{"compound": "Ta6FeP2", "space_group": "P-62m", "method": "r2SCAN", "lowest optical phonon at the zone centre (negative if imaginary) [cm⁻¹]": 45.40}
{"compound": "MoFe3", "space_group": "Pm-3m", "method": "r2SCAN", "remark": "doubtful", "density of states within about 0.2 eV of the Fermi level [states/eV per atom]": 0.634, "mean Fermi velocity [10⁵ m/s]": 3.667, "spin polarisation near the Fermi level [%]": -65.06, "shear modulus (Hill average) [GPa]": 66.69, "Young's modulus (Hill average) [GPa]": 181.2, "elastic constant C11 [GPa]": 246.1}
{"compound": "Mg2HgZnSeTe3", "space_group": "P1", "method": "PET-OMat-S (machine-learned potential)", "shear modulus (Hill average) [GPa]": 14.69, "Young's modulus (Hill average) [GPa]": 38.97, "highest zone-centre vibration of the computed cell [cm⁻¹]": 274.3, "energy relative to the Pmm2 order [meV/atom]": -10.15, "Poisson's ratio (Hill average)": 0.327, "longitudinal speed of sound in a polycrystal [km/s]": 3.366}
{"compound": "Cr2Te2ClI", "space_group": "Pmm2", "method": "rev-vdW-DF2", "calculated band gap [eV]": 0.00}
{"compound": "VRe", "space_group": "P21/m", "method": "LDA", "remark": "doubtful: it includes the strain energy of another functional's geometry", "energy of formation [eV/atom]": -0.25}
{"compound": "ordered In0.2Ga0.8As0.6Sb0.4", "space_group": "Imm2", "method": "HSE06", "calculated band gap [eV]": 0.48}
{"compound": "Co6PtGe4", "space_group": "P3m1", "system": "+1.5% biaxial strain in the (0001) plane", "method": "PBEsol", "strain normal to the (0001) plane [%]": -1.753}
{"compound": "Mn5W4", "space_group": "P-3m1", "method": "PBEsol", "net moment [μB/atom]": 0.17}